PET-OMat-S (machine-learned potential) predicts that Ti2VSi3 [Amm2] (+1.6% biaxial strain in the (100) plane, other dimensions held) (remark: without LO-TO splitting) has a highest-frequency Γ mode without LO–TO splitting of 374 cm-1.